| Crystal | Space group | Case | Functional | Remark | Result |
|---|---|---|---|---|---|
| Ta-Pt-In compound TaPtIn | F4̄3m, no. 216 | - | DD-r2SCANH | - | theoretical band gap Eg 1.48 eV |
| CaTlSbCl6 | P312 | (11-20) surface, 14.0 Å film | DFT-HSE06 | - | theoretical band gap Eg 4.02 eV |
| Au-In-Sn compound Au₃In₄Sn₂ | P3̄m1, no. 164 | Al substituting for Sn, 1 in 8 | DFT-HSE06 | - | electronic DOS in a window of about ±0.4 eV centered on the Fermi energy 0.293 states/eV per atom |
| scandium nickel aluminum silicide Sc₂NiAl₄Si₂ | - | (001) surface slab, about 9 Å thick (on the ordered crystal's own axes), with Hf for the outermost Sc | DFT-r2SCAN | - | WF 3.49 eV |
| In3Sb2 | P-3m1 | (10-10) surface, 4.2 Å film | DFT-r2SCAN | doubtful | electronic DOS in a window of about ±0.2 eV centered on the Fermi energy 0.668 states/eV per atom |
| lanthanum gold zinc silicide La₂AuZnSi₂ | P6̄m2, no. 187 | (112̄0)-oriented surface, 8.5 Å film | r2SCAN+SOC | - | electronic DOS in a window of about ±0.2 eV centered on the Fermi energy 0.657 states/eV per atom |
| CdSnSeTe | R3m, no. 160 | atomically thin sheet, 3 layers | rev-vdW-DF2 | - | electronic DOS in a window of about ±0.2 eV centered on the Fermi energy 0.145 states/eV per atom |
| CoNi3Al4 | Cmmm | - | DFT-PBEsol | - | lattice constant a 5.674 Å; lattice parameter b 11.48 Å; c lattice constant 2.856 Å |
| Ge7S3SeTe3 | P1 | Sn substituting for Ge (site 3 of 7), 1 in 14 | DFT-HSE06 | - | theoretical energy of the lowest unoccupied state relative to the highest occupied state 0.166 eV |
| In2AlP3 | Cm | (010) surface, 18.3 Å film | HSE12 | - | E_vac − E_CBM 3.92 eV |
| Sr8Bi3SbO2 | Amm2 | - | DFT-r2SCAN | - | crystallographic density Dx 5.552 g cm⁻³; mean NN distance 2.897 Å; lattice constant a 7.082 Å; lattice parameter b 7.082 Å; c lattice constant 17.67 Å; Bi–neighbour distance averaged over the 9 closest atoms 3.539 Å |
| Mg₂STe(112̄0) | R3m, no. 160 | 8.5 Å film | DFT-HSE06 | - | E_vac − E_CBM 2.99 eV |